Computed values

PBEsol ΔSCF on r2SCAN geometries run on Ru(0001)/a-HfO₂/Ru(0001), Ru atom (bonded to 9 Ru at 2.59 to 2.73 Å and 2 Hf at 3.15 to 3.27 Å; 2.2 Å from the defect's centre; in the electrode's outer plane) at an O vacancy (2.2 Å into the amorphous HfO2 from the electrode's outer plane) in a stack (remark: atoms' shifts narrowly missed their lab check; one small model of the interface; the stack has a lower, rebuilt form; includes a wider rearrangement of the stack) finished: ΔEB(Ru 3d) relative to the same atom in the defect-free system = -0.32 eV, initial-state component of the Ru 3d CLS vs. the same atom in the defect-free cell = -0.31 eV, Ru 3d ΔBE, final-state part (with defect minus without, same atom) = -0.01 eV